First-principles data

O vacancy near the interface of HfO2 on SiO2 on Si(110), site bound to 2 Si in amorphous SiO2, 0.2 Å from interface 1, where SiO2 meets the upper (110) face of silicon
functional: TASK
remark: one site in one model; the same calculation in HSE06 missed its lab check
effective correlation energy U (negative for negative-U behavior), charge state 0: 6.01 eV

Zn-on-Al substitutional defect near the amorphous Al2O3/amorphous InGa3Zn2O8 heterointerface, z = 0.2 Å into a-Al2O3 (z = 0 at interface 2), bonding neighbors: 4 O
functional: hybrid DFT (HSE06)
remark: one site in one model; involves a charge at which the stack's own anions bond to each other; this method missed its lab check
effective correlation energy U (negative for negative-U behavior), charge state 0: -0.18 eV

S_O near the a-HfO2/monolayer MoS2 interface, z = 1.4 Å into a-HfO2 (z = 0 at interface 2), bonding neighbors: 3 Hf
functional: HISS
remark: one site in one model; includes a wider rearrangement of the stack; not converged with the cell's size; an unsure charge correction; its depth differs with its charge; the same calculation in HSE06 missed its lab check
effective correlation energy U (negative for negative-U behavior), charge state +5: -0.49 eV

interstitial H near the interface of HfO2 on Ge(001), 3.8 Å into the amorphous HfO2 from interface 1, the upper (001) face of Ge against HfO2, bonded to 1 O at charge +1, bonded to 3 Hf at charge -1
functional: DFT (r2SCAN)
remark: one site in one model; includes a wider rearrangement of the stack; its rebonding leaves an atom further out short of a bond; its depth differs with its charge; the same calculation in HSE06 missed its lab check
effective correlation energy U (negative for negative-U behavior), charge state 0: -1.67 eV

N-on-O substitutional defect near the amorphous Al2O3/amorphous InGaZnO4 heterointerface, at a depth of 0.6 Å in amorphous InGaZnO4 from interface 2, with 1 Al, 1 Ga and 1 In nearest neighbors
functional: TASK
remark: one site in one model; includes a wider rearrangement of the stack; not converged with the cell's size; an unsure charge correction; its depth differs with its charge; the same calculation in HSE06 missed its lab check
effective correlation energy U (negative for negative-U behavior), charge state +4: -0.10 eV
effective correlation energy U (negative for negative-U behavior), charge state +3: -0.25 eV

Si on Hf's site near the interface of monoclinic HfO2(001) on amorphous SiO2, 0.4 Å from interface 2 on the m-HfO2 side, 7-fold O-coordinated site
functional: DFT (r2SCAN)
remark: one site in one model; includes a wider rearrangement of the stack; involves a charge at which the stack's own anions bond to each other; the same calculation in HSE06 missed its lab check
effective correlation energy U (negative for negative-U behavior), charge state +1: -0.23 eV

interstitial H near the interface of SiO2 on Si0.75Ge0.25(001) strained to Si, 0.9 Å into the amorphous SiO2 from interface 2, bonded to 1 O at charge +1, bonded to 1 Si at charge -1
functional: TASK
remark: one site in one model; its rebonding leaves an atom further out short of a bond; a lower state of another sort isn't counted; the same calculation in HSE06 missed its lab check
effective correlation energy U (negative for negative-U behavior), charge state 0: 0.40 eV

O interstitial in amorphous In-Zn-O (In:Zn = 1:3), at a site where it relaxes in charge state 0 to a peroxide ion, with O–Zn bonds of 1.98, 2.04 and 2.42 Å on one O and 1.98 and 2.04 Å on the other
functional: DD-PBE0
remark: a learned potential made the glass; not checked against measurements, and a related check on crystals missed; a single hole may be bound too weakly; one site in one model; includes a lasting rearrangement of the glass
effective electron–electron correlation energy U: -1.06 eV

vacant N site near the junction of Si2N2O with the (001) surface of Si, z = 1.4 Å into a-Si2N2O (z = 0 at interface 1), bonding neighbors: 3 Si
functional: hybrid DFT (HSE06)
remark: one site in one model; includes a wider rearrangement of the stack; this method missed its lab check
effective correlation energy U (negative for negative-U behavior), charge state 0: -0.94 eV

an O vacancy near the interface of SiO2 on Ge(001), 0.4 Å into the Ge from interface 2, at a site bonded to 2 Ge
functional: HISS
remark: one site in one model; the same calculation in HSE06 missed its lab check
effective correlation energy U (negative for negative-U behavior), charge state -1: -1.40 eV

near-interface C vacancy, SiO2 on the polar faces of 4H SiC, model no. 3, z = 3.2 Å on the 4H-SiC side of interface 2 (C-face (000-1) 4H-SiC against SiO2), bonded to 4 Si atoms
functional: HISS
remark: one site in one model; a nearby site is lower; a lower state of another sort isn't counted; includes a wider rearrangement of the stack; involves a charge that breaks a bond of the interface's own; the same calculation in HSE06 missed its lab check
effective correlation energy U (negative for negative-U behavior), charge state +1: -0.45 eV

an O vacancy near the interface of Al2O3 on In0.5Ga0.5As(110), 2.5 Å into the amorphous Al2O3 from interface 2, the lower (110) face of In0.5Ga0.5As against Al2O3, at a site bonded to 3 Al
functional: hybrid DFT (HSE06)
remark: one site in one model; includes a wider rearrangement of the stack; not converged with the cell's size; a lower structure may be missing; this method missed its lab check
effective correlation energy U (negative for negative-U behavior), charge state +1: -1.55 eV